TaMn<sub>2</sub>Pt<sub>8</sub> (space group #12)
functional: r2SCAN meta-GGA
magnitude of the Mn quadrupole coupling constant: 10.3 MHz
frequency of the uppermost Mn NQR line: 2.85 MHz

Ba<sub>3</sub>Ni<sub>4</sub>Ga<sub>4</sub> (space group #217)
functional: r2SCAN meta-GGA
magnitude of the Ni quadrupole coupling constant: 3.86 MHz
frequency of the uppermost Ni NQR line: 1.93 MHz
EFG V<sub>zz</sub> (Ga): -10.6 ×10²¹ V/m²
EFG asymmetry parameter η at the Ga site: 0.00
magnitude of the Ga quadrupole coupling constant: 43.8 MHz
frequency of the uppermost Ga NQR line: 21.9 MHz

sanguite (KCuCl3) (space group P21/c)
functional: r2SCAN+U+rVV10
magnitude of the Cu quadrupole coupling constant: 61.9 MHz
frequency of the uppermost Cu NQR line: 31.0 MHz

CsHgHfTe<sub>3</sub> (space group #2)
functional: r2SCAN+rVV10
magnitude of the Hf quadrupole coupling constant: 858 MHz
frequency of the uppermost Hf NQR line: 183 MHz

HfTiCSb (space group #164)
functional: r2SCAN meta-GGA
magnitude of the Ti quadrupole coupling constant: 8.33 MHz
frequency of the uppermost Ti NQR line: 1.79 MHz
EFG V<sub>zz</sub> (Sb): -21.0 ×10²¹ V/m²
EFG asymmetry parameter η at the Sb site: 0.00
magnitude of the Sb quadrupole coupling constant: 276 MHz
frequency of the uppermost Sb NQR line: 82.7 MHz

Nb6MoZn (space group I4/mmm)
functional: r2SCAN meta-GGA
magnitude of the Zn quadrupole coupling constant: 2.51 MHz
frequency of the uppermost Zn NQR line: 0.752 MHz

BaSrSi (space group #62)
functional: r2SCAN meta-GGA
magnitude of the Sr quadrupole coupling constant: 23.7 MHz
frequency of the uppermost Sr NQR line: 3.94 MHz
EFG V<sub>zz</sub> (Si): -0.60 ×10²¹ V/m²
EFG asymmetry parameter η at the Si site: 0.93

Ta<sub>2</sub>Mn<sub>3</sub>Fe (space group #194)
functional: r2SCAN meta-GGA
magnitude of the Mn quadrupole coupling constant: 18.3 MHz
frequency of the uppermost Mn NQR line: 5.27 MHz
EFG V<sub>zz</sub> (Fe): -3.88 ×10²¹ V/m²
EFG asymmetry parameter η at the Fe site: 0.14

Ca<sub>2</sub>NiRhZn (space group #44)
functional: r2SCAN meta-GGA
magnitude of the Ni quadrupole coupling constant: 17.2 MHz
frequency of the uppermost Ni NQR line: 8.76 MHz
EFG V<sub>zz</sub> (Rh): -9.40 ×10²¹ V/m²
EFG asymmetry parameter η at the Rh site: 0.52
EFG V<sub>zz</sub> (Zn): 7.67 ×10²¹ V/m²
EFG asymmetry parameter η at the Zn site: 0.61

Mn6Ga2CN (space group Fm-3m)
functional: r2SCAN meta-GGA
magnitude of the Ga quadrupole coupling constant: 8.11 MHz
frequency of the uppermost Ga NQR line: 4.06 MHz
EFG V<sub>zz</sub> (C): 0.17 ×10²¹ V/m²
EFG asymmetry parameter η at the C site: 0.00
EFG V<sub>zz</sub> (N): -0.21 ×10²¹ V/m²
EFG asymmetry parameter η at the N site: 0.00

La<sub>2</sub>MgNiO<sub>6</sub> (space group #148)
functional: r2SCAN+U
magnitude of the Mg quadrupole coupling constant: 1.07 MHz
frequency of the uppermost Mg NQR line: 0.320 MHz
EFG V<sub>zz</sub> (Ni): -0.32 ×10²¹ V/m²
EFG asymmetry parameter η at the Ni site: 0.00
magnitude of the Ni quadrupole coupling constant: 1.26 MHz
frequency of the uppermost Ni NQR line: 0.631 MHz

CoSbS (space group #29)
functional: r2SCAN meta-GGA
magnitude of the Sb quadrupole coupling constant: 484 MHz
frequency of the uppermost Sb NQR line: 145 MHz
EFG V<sub>zz</sub> (S): 4.47 ×10²¹ V/m²
EFG asymmetry parameter η at the S site: 0.30
magnitude of the S quadrupole coupling constant: 7.50 MHz
frequency of the uppermost S NQR line: 3.81 MHz

Tl<sub>3</sub>Sc<sub>2</sub>InTe<sub>6</sub> (space group #12)
functional: r2SCAN+rVV10
magnitude of the In quadrupole coupling constant: 22.0 MHz
frequency of the uppermost In NQR line: 3.67 MHz

Cl6 Cs1 In1 Zn2 (space group C2/c, #15)
functional: r2SCAN+rVV10
magnitude of the Zn quadrupole coupling constant: 11.4 MHz
frequency of the uppermost Zn NQR line: 3.06 MHz
EFG V<sub>zz</sub> (In): 3.17 ×10²¹ V/m²
EFG asymmetry parameter η at the In site: 0.08
magnitude of the In quadrupole coupling constant: 59.1 MHz
frequency of the uppermost In NQR line: 9.84 MHz

Hf<sub>2</sub>ZnIn (space group #139)
functional: r2SCAN meta-GGA
magnitude of the Zn quadrupole coupling constant: 14.6 MHz
frequency of the uppermost Zn NQR line: 4.38 MHz
EFG V<sub>zz</sub> (In): -10.9 ×10²¹ V/m²
EFG asymmetry parameter η at the In site: 0.00
magnitude of the In quadrupole coupling constant: 203 MHz
frequency of the uppermost In NQR line: 33.9 MHz

C18H14Cl2OTi (space group P-1)
functional: r2SCAN+rVV10
magnitude of the O quadrupole coupling constant: 7.13 MHz
frequency of the uppermost O NQR line: 2.07 MHz

CsInThBr6 (space group P-31c)
functional: r2SCAN+rVV10
magnitude of the In quadrupole coupling constant: 64.9 MHz
frequency of the uppermost In NQR line: 10.8 MHz
EFG V<sub>zz</sub> (Th): 3.96 ×10²¹ V/m²
EFG asymmetry parameter η at the Th site: 0.00
magnitude of the Th quadrupole coupling constant: 298 MHz
frequency of the uppermost Th NQR line: 89.4 MHz

KAlSnS4 (space group I-4)
functional: r2SCAN+rVV10
magnitude of the S quadrupole coupling constant: 21.5 MHz
frequency of the uppermost S NQR line: 11.5 MHz

LiCrF<sub>4</sub> (space group #14)
functional: r2SCAN+U
magnitude of the Cr quadrupole coupling constant: 22.0 MHz
frequency of the uppermost Cr NQR line: 11.0 MHz

KBe<sub>2</sub>PH<sub>2</sub> (space group #63)
functional: r2SCAN meta-GGA
magnitude of the Be quadrupole coupling constant: 0.324 MHz
frequency of the uppermost Be NQR line: 0.167 MHz
EFG V<sub>zz</sub> (P): -0.37 ×10²¹ V/m²
EFG asymmetry parameter η at the P site: 0.96
EFG V<sub>zz</sub> (H): -0.67 ×10²¹ V/m²
EFG asymmetry parameter η at the H site: 0.43

SrRuO4F (space group C2/m)
functional: r2SCAN meta-GGA
magnitude of the Ru quadrupole coupling constant: 128 MHz
frequency of the uppermost Ru NQR line: 38.1 MHz
EFG V<sub>zz</sub> (F): 6.22 ×10²¹ V/m²
EFG asymmetry parameter η at the F site: 0.38

CsNaHgSe (space group P4/nmm)
functional: r2SCAN+rVV10
magnitude of the Na quadrupole coupling constant: 0.402 MHz
frequency of the uppermost Na NQR line: 0.201 MHz
EFG V<sub>zz</sub> (Se): 7.11 ×10²¹ V/m²
EFG asymmetry parameter η at the Se site: 0.00

Sr2CaMg3Sn4 (space group P-4m2)
functional: r2SCAN meta-GGA
magnitude of the Ca quadrupole coupling constant: 0.877 MHz
frequency of the uppermost Ca NQR line: 0.188 MHz

Ca<sub>5</sub>Ni<sub>2</sub>As (space group #140)
functional: r2SCAN meta-GGA
magnitude of the As quadrupole coupling constant: 24.1 MHz
frequency of the uppermost As NQR line: 12.1 MHz

C<sub>6</sub>H<sub>4</sub>INS<sub>2</sub> (space group #19)
functional: r2SCAN+rVV10
magnitude of the I quadrupole coupling constant: 343 MHz
frequency of the uppermost I NQR line: 99.6 MHz

SrLaZn (space group #107)
functional: r2SCAN meta-GGA
magnitude of the La quadrupole coupling constant: 1.81 MHz
frequency of the uppermost La NQR line: 0.387 MHz
EFG V<sub>zz</sub> (Zn): 0.68 ×10²¹ V/m²
EFG asymmetry parameter η at the Zn site: 0.00
magnitude of the Zn quadrupole coupling constant: 1.99 MHz
frequency of the uppermost Zn NQR line: 0.598 MHz

Ca<sub>2</sub>Rh<sub>4</sub>PtB<sub>4</sub> (space group #69)
functional: r2SCAN meta-GGA
magnitude of the B quadrupole coupling constant: 0.785 MHz
frequency of the uppermost B NQR line: 0.421 MHz

Ca<sub>4</sub>SbAsO (space group #107)
functional: r2SCAN meta-GGA
magnitude of the As quadrupole coupling constant: 22.0 MHz
frequency of the uppermost As NQR line: 11.0 MHz
EFG V<sub>zz</sub> (O): 2.29 ×10²¹ V/m²
EFG asymmetry parameter η at the O site: 0.00
magnitude of the O quadrupole coupling constant: 1.42 MHz
frequency of the uppermost O NQR line: 0.426 MHz

MnAs<sub>2</sub>O<sub>6</sub> (space group #162)
functional: r2SCAN+U
magnitude of the As quadrupole coupling constant: 13.9 MHz
frequency of the uppermost As NQR line: 6.96 MHz
EFG V<sub>zz</sub> (O): -12.6 ×10²¹ V/m²
EFG asymmetry parameter η at the O site: 0.61
magnitude of the O quadrupole coupling constant: 7.78 MHz
frequency of the uppermost O NQR line: 2.20 MHz

Cs<sub>2</sub>LiCdSb<sub>2</sub> (space group #72)
functional: r2SCAN+rVV10
magnitude of the Sb quadrupole coupling constant: 105 MHz
frequency of the uppermost Sb NQR line: 30.2 MHz

RaHf(BO3)2 (space group R-3c)
functional: r2SCAN meta-GGA
magnitude of the O quadrupole coupling constant: 3.53 MHz
frequency of the uppermost O NQR line: 0.947 MHz

Rb<sub>2</sub>GaNp<sub>3</sub>O<sub>12</sub> (space group #12)
functional: r2SCAN+U
magnitude of the Ga quadrupole coupling constant: 7.23 MHz
frequency of the uppermost Ga NQR line: 3.67 MHz